Within r2SCAN+rVV10, a neutral N vacancy (VN) (site 2 of 3) in ZrNb₂N₃ (P-6m2) (supercell of 48 atoms) is found to have a density of states within about 0.4 eV of the Fermi level of 0.354 states/eV per atom.
Within rMS-RPBEl, NbRu₃ (P6₃/mmc) is found to have a density of states within about 0.2 eV of the Fermi level of 1.335 states/eV per atom.
Within DFT (PBEsol), AgCdGaTe2Se (Cc) is found to have an energy of formation of -0.32 eV per atom.
Neutral Cu on the Ni site (CuNi) in NiCuAl₃ (R3m) (pure-element reservoirs, 35-atom supercell) was studied in HSE06 hybrid DFT (remark: doubtful: it includes the strain energy of another functional's geometry), where its defect formation energy equals 0.74 eV.